{"compound": "KP₂N₃F₂", "space_group": "P31m, trigonal", "method": "r²SCAN", "net magnetic moment [μB per atom]": 0.00}
{"compound": "PbCs₂SF₂", "space_group": "Pmn2₁, orthorhombic", "method": "r²SCAN", "net magnetic moment [μB per atom]": 0.00}
{"compound": "cubic Hf3N4", "space_group": "I-43d", "method": "HSE", "net magnetic moment [μB per atom]": 0.00}
{"compound": "BiPd₂Tb", "space_group": "Fm3̄m, cubic", "method": "r²SCAN", "remark": "4f moments left out", "net magnetic moment [μB per atom]": 0.00}
{"compound": "TlGeCl₃", "space_group": "R3c, rhombohedral", "method": "rev-vdW-DF2", "net magnetic moment [μB per atom]": 0.00}
{"compound": "TiRb₂O₃", "space_group": "P2₁/m, monoclinic", "method": "r²SCAN", "net magnetic moment [μB per atom]": 0.00}
{"compound": "L12 Cu3Au", "space_group": "Pm-3m", "method": "r²SCAN", "net magnetic moment [μB per atom]": 0.00}
{"compound": "ZnCaPCl", "space_group": "P6₃mc, hexagonal", "method": "HSE", "net magnetic moment [μB per atom]": 0.00}
{"compound": "RbPt3Bi2", "space_group": "I4/mmm", "method": "r2SCAN+rVV10", "net magnetic moment [μB per atom]": 0.00}
{"compound": "GaLiSiTe₄", "space_group": "I4̄, tetragonal", "method": "HSE", "net magnetic moment [μB per atom]": 0.00}
{"compound": "Rh₂KAs₂", "space_group": "I4/mmm, tetragonal", "method": "r2SCAN+rVV10", "net magnetic moment [μB per atom]": 0.00}
{"compound": "PtOsZr₂Sb₂", "space_group": "P4̄m2, tetragonal", "method": "r2SCAN+rVV10", "net magnetic moment [μB per atom]": 0.00}
{"compound": "Sc3ZrC3", "space_group": "R3c", "method": "r2SCAN+rVV10", "net magnetic moment [μB per atom]": 0.00}
{"compound": "Ac2CoFeO6", "space_group": "Fm-3m", "method": "r2SCAN+U", "net magnetic moment [μB per atom]": 0.00}
{"compound": "BiLiF₄", "space_group": "P2₁/c, monoclinic", "method": "r²SCAN", "net magnetic moment [μB per atom]": 0.00}
{"compound": "MgZnO₄H₄", "space_group": "P3̄m1, trigonal", "method": "r2SCAN+rVV10", "net magnetic moment [μB per atom]": 0.00}
{"compound": "Au₂YCa", "space_group": "Fm3̄m, cubic", "method": "r²SCAN", "net magnetic moment [μB per atom]": 0.00}
{"compound": "Pd₂CaGe₂", "space_group": "I4/mmm, tetragonal", "method": "r²SCAN", "net magnetic moment [μB per atom]": 0.00}
{"compound": "CaP₅", "space_group": "P1̄, triclinic", "method": "r²SCAN", "net magnetic moment [μB per atom]": 0.00}
{"compound": "Pd2TeCl2", "space_group": "C2/c", "method": "r2SCAN+rVV10", "net magnetic moment [μB per atom]": 0.00}
{"compound": "NbOBrCl", "space_group": "C2, monoclinic", "method": "r²SCAN", "net magnetic moment [μB per atom]": 0.00}
{"compound": "Ni₃Sc₄", "space_group": "I4/mmm, tetragonal", "method": "r²SCAN", "net magnetic moment [μB per atom]": 0.00}
{"compound": "NbTiLaO₆", "space_group": "P2₁/c, monoclinic", "method": "r²SCAN", "net magnetic moment [μB per atom]": 0.00}
{"compound": "PdMnLa₂O₆", "space_group": "R3̄, rhombohedral", "method": "r²SCAN", "net magnetic moment [μB per atom]": 0.50}